Computed values

Compound, Space group, Case, Functional, Result
RhIr3, Fmmm, -, DFT-PBEsol, θD from elastic constants 463.6 K
Ge1 Hf1 Pt1 (10-10), P-62m, 17.4 Å thick layer, DFT-PBEsol, γ_surf 2.33 J m⁻²